Calculated properties

polar orthorhombic ZrO₂ (S.G. 29, Pca21), 3.12% O site vacancies, uncompensated, in-plane lattice fixed to that of the (111)-oriented polar phase under 0% biaxial strain, own lowest-energy orientation, Zr₃₂O₆₂ supercell by r²SCAN+rVV10 → average Bader charge per Zr atom 2.61 e, average Bader charge per O atom -1.35 e